Compound	Space group	System	Functional	Remark	Result
SrMgSi	Pnma	La substituting for Sr, 1 in 16	HSE06	doubtful: a missing or small moment may come from starting with too little spin, or none	theoretical energy gap between occupied and unoccupied states 0.000 eV
Sc3 Ti3 Zn7	R3m	-	PBEsol	-	formation energy -0.20 eV atom⁻¹
Rh4SiP	R-3m	Sb substituting for P, 1 in 4	BEEF-vdW	-	substitutional energy 1.86 eV
Al1 La4 Sn3	Pmm2	neutral missing La atom (next to 1 Al and 6 Sn), 32-atom cell, chemical potentials of the pure elements	r2SCAN	-	formation energy 2.80 eV